Computed values

| crystal | space group | case | functional | MLIP activation barrier Ea for N₂ dissociation from the gas phase at MLIP-optimized geometries [eV] | MLIP activation barrier Ea for dissociation of adsorbed N₂ at MLIP-optimized geometries [eV] |
|---|---|---|---|---|---|
| W4TcP5 | P-6m2 | (10-13) surface | PET-MAD (on structures that it relaxed, not DFT) | 0.26 | 1.88 |